Calculated properties

[HSE06+D3(BJ)] Sb8Te3 [#12], I incorporated on the Te sublattice (6-fold site), 1 out of 9: ΔE_sub = 0.1 eV
[PET-OMAD-S (machine-learned potential)] L21 TiCu2Al, Pt incorporated on the Cu sublattice, 1 out of 16: ΔE_sub = -1.4 eV
[DFT (PBEsol)] Hf3Co2Zn3 [#157], Fe incorporated on the Co sublattice, 1 out of 6: ΔE_sub = 0.4 eV
[DFT (r2SCAN)] tantalum disilicide (TaSi2) [#151], Al incorporated on the Ta sublattice, 1 out of 9: ΔE_sub = 3.2 eV
[DFT (r2SCAN)] La3HfSb5 [#193], Ca incorporated on the La sublattice, 1 out of 12: ΔE_sub = 1.1 eV
[SevenNet-0 (machine-learned potential)] Hf4S4SeTe3 [#156], O incorporated on the S sublattice (site 2 of 4), 1 out of 12 (remark: doubtful: it includes the strain energy of another functional's geometry): ΔE_sub = -2.4 eV
[DFT (r2SCAN)] Cs3FeBr5 [#140], Te incorporated on the Br sublattice (next to 1 Fe), 1 out of 20: ΔE_sub = 1.9 eV
[PET-OMat-S (machine-learned potential)] SrNi2Zn3 [#191], Pt incorporated on the Ni sublattice, 1 out of 12: ΔE_sub = -1.1 eV
[SevenNet-l3i5 (machine-learned potential)] LiNbTe2 [P63/mmc], Ti substituting for Nb, 1 in 8: ΔE_sub = -0.7 eV
[PET-MAD-S 1.6 (machine-learned potential)] TiCoPtAl [#119], Ta incorporated on the Ti sublattice, 1 out of 8: ΔE_sub = 0.9 eV
[MACE-MPA-0 (machine-learned potential)] barium zinc pyrophosphate (BaZnP2O7) [#2], Sr incorporated on the Ba sublattice, 1 out of 4: ΔE_sub = 0.2 eV
[hybrid DFT (HSE06)] In4NAs3 [P-4m2], C substituting for N, 1 in 4 (remark: doubtful: it includes the strain energy of another functional's geometry): ΔE_sub = 2.4 eV
[PET-OMat-S (machine-learned potential)] EuCuGa3 [#107], Pb incorporated on the Ga sublattice (5-fold site), 1 out of 15 (remark: not the ground state): ΔE_sub = 0.8 eV
[WC] SnSi7 [I-42m], As substituting for Sn, 1 in 4 (remark: doubtful: it includes the strain energy of another functional's geometry): ΔE_sub = 0.0 eV
[DFT (r2SCAN)] dihafnium silicide (Hf2Si) [#140], Lu incorporated on the Hf sublattice, 1 out of 16: ΔE_sub = 0.7 eV
[DFT (PBEsol)] ordered Hg0.25Zn0.75Te [#160], Br incorporated on the Te sublattice (site 4 of 4), 1 out of 16: ΔE_sub = 0.6 eV